DFT results

Formula & Space group & Theory & Remark & Highest zone-center phonon frequency [cm-1] \\
\hline
intermetallic Co$_{2}$Pd$_{3}$Pt$_{4}$ & C2/m, monoclinic & EAM (force field) & without LO-TO splitting & 228 \\
Ir5Ni3 & Cmmm & SevenNet-0 (machine-learned potential) & without LO-TO splitting & 215 \\